First-principles data

| crystal | case | method | remark | initial-state ΔBE(O 1s) vs. the O mean in the defect-free film [eV] | initial-state O 1s core-level binding energy shift relative to the same atom in the defect-free structure [eV] |
|---|---|---|---|---|---|
| amorphous InGaZnO₄ quenched at 3 K/ps | O atom (neighbours Zn at 1.84 Å (which has 4 O), Ga at 1.88 Å (5 O), In at 2.14 Å (6 O); 2.32 Å from the defect) at an O vacancy (charge 0; the missing O was bonded to 1 In, 1 Ga and 2 Zn; nearest metals Ga at 1.6 Å, Zn at 1.9 Å, Zn at 2.5 Å, In at 2.5 Å and Ga at 3.5 Å) | DFT-r2SCAN | not checked against measurements; a learned potential made the glass; with the core hole its sign may differ | -0.56 | 0.35 |